Simulation summary

An O atom (bonded to 2 Al at 1.76 Å and 1 In at 2.15 Å; 4.3 Å from the defect's centre; 1.3 Å into the amorphous Al2O3 from the interface) at an In dangling bond (backed by two P and one O) (charge 0; spin moment 1 μB; 0.4 Å into the InP from the interface) in a stack of Al2O3 on the In-terminated InP(001) surface was studied in r2SCAN ΔSCF on HSE06 geometries (remark: atoms' shifts narrowly missed their lab check; one small model of the interface; the mean of any spin-split line), where its core-level O 1s binding-energy shift (relative to the mean line inside the amorphous Al2O3 without the defect) equals -0.27 eV.
An O atom (neighbours Ga at 1.85 Å (which has 4 O), Ga at 1.86 Å (5 O), Zn at 2.00 Å (4 O); 1.65 Å from the defect) at an O vacancy (charge +2; the missing O was bonded to 2 Ga and 1 Zn; nearest metals Zn at 1.8 Å, Ga at 2.0 Å, Ga at 2.4 Å, Ga at 3.0 Å and Zn at 3.2 Å) in amorphous gallium zinc oxide with an atomic Ga:Zn ratio of 1:1 was studied in HSE06 ΔSCF on r2SCAN geometries (remark: not checked against measurements; a learned potential made the glass; without the cell's charged background, about 0.2 eV higher per unit of positive charge), where its core-level O 1s binding-energy shift (relative to its element's mean in the defect-free film) equals 0.34 eV.
Within LAK ΔSCF on r2SCAN geometries, an O atom (of a hydroxyl; neighbours Ga at 1.89 Å (which has 5 O), Ga at 1.89 Å (4 O); H at 1.001 Å; 1.0 Å from the defect) at interstitial H (charge -1; as a hydroxyl; nearest metals Ga at 2.4 Å, Ga at 2.5 Å, Ga at 2.5 Å, Ga at 2.6 Å and Zn at 2.6 Å) in amorphous Ga-Zn oxide (Ga:Zn = 5:1) (remark: a learned potential made the glass; metals trap two of the electrons; includes a lasting rearrangement of the glass; without the cell's charged background, about 0.2 eV higher per unit of positive charge) is found to have a core-level O 1s binding-energy shift (relative to its element's mean in the defect-free film) of 1.37 eV.
An O atom (bonded to 1 Si at 1.59 Å and 1 Hf at 2.08 Å with an angle of 131°; 2.5 Å from the defect's centre; 0.5 Å into the amorphous SiO2 from the interface) at interstitial H (charge -1; 0.4 Å into the amorphous SiO2 from the interface) in a stack of a-HfO2 on a-SiO2 was studied in r2SCAN ΔSCF on HSE06 geometries (remark: atoms' shifts narrowly missed their lab check; one small model of the interface; includes a wider rearrangement of the stack), where its core-level O 1s binding-energy shift (relative to the same atom without the defect) equals -0.15 eV.
Within HSE06 ΔSCF on r2SCAN+rVV10 geometries, an O atom (in HO2; bonded to H and O; donating an H bond to O) of reacted O3 (split into HO2 (with H from the slab, on Hf) and H2NO (with NH2 from the slab, with no bond to the surface)) on aminated monoclinic HfO2(001) slab with 3.8 NH2 and 3.8 OH per nm², both in bridge sites (surface coverage 0.95 nm⁻²) (remark: not checked against measurements; the surface is metastable, as it has a lower form; other products may be lower; less sure, as electrons probably drifted into a level that the hole pulls down) is found to have a core-level O 1s binding-energy shift (relative to O bonded to 2 O in gaseous O3) of -10.25 eV.
An O atom (neighbours Ga at 1.85 Å (which has 5 O), Ga at 1.89 Å (5 O), Zn at 2.18 Å (4 O); 2.87 Å from the defect) at an O vacancy holding one H (charge -1; as H on metal; the missing O was bonded to 1 In, 1 Ga and 1 Zn; nearest metals In at 1.8 Å, Zn at 2.1 Å, Ga at 2.3 Å, In at 3.2 Å and In at 3.3 Å) in amorphous In-Ga-Zn oxide (In:Ga:Zn = 2:3:1) was studied in HSE06 ΔSCF on r2SCAN geometries (remark: not checked against measurements; a learned potential made the glass; it may ionize in a larger cell; metals trap two of the electrons, and in HSE06 such forms are almost never as stable as charge +1; includes a lasting rearrangement of the glass; without the cell's charged background, about 0.2 eV higher per unit of positive charge), where its core-level O 1s binding-energy shift (relative to its element's mean in the defect-free film) equals -0.32 eV.
Within r2SCAN ΔSCF, an O atom (of a hydroxyl; neighbours Zn at 2.02 Å (which has 5 O), In at 2.19 Å (6 O), In at 2.56 Å (5 O); H at 0.981 Å; 0.98 Å from the defect) at two interstitial H from a split H2 (charge 0; as one H on metal and a hydroxyl; the metals nearest to either H are In at 1.7 Å, Zn at 2.5 Å, Ga at 2.6 Å, In at 2.6 Å and Ga at 3.0 Å) in amorphous In-Ga-Zn oxide (In:Ga:Zn = 2:1:1) (remark: a learned potential made the glass; the structure isn't a minimum in HSE06) is found to have a core-level O 1s binding-energy shift (relative to its element's mean in the defect-free film) of 1.48 eV.
Within HSE06 ΔSCF, an O atom (bonded to 1 Al at 1.77 Å, 1 Hf at 2.10 Å and 1 Zr at 2.10 Å; 4.8 Å from the defect's centre; 0.1 Å into the orthorhombic Hf0.5Zr0.5O2 from the interface) at interstitial O (charge -2; 3.4 Å into the amorphous Al2O3 from the interface) in a stack of orthorhombic Hf0.5Zr0.5O2(100) film on an amorphous Al2O3 substrate (remark: atoms' shifts narrowly missed their lab check; one small model of the interface; the alloy is an ordered stand-in; includes a wider rearrangement of the stack; a lower structure may be missing) is found to have a core-level O 1s binding-energy shift (relative to the same atom without the defect) of -0.36 eV.